Calculated properties

ordered ScCl₁.₅Br₁.₅ [No. 6] | PBEsol | average volume per atom: 29.8 Å3/atom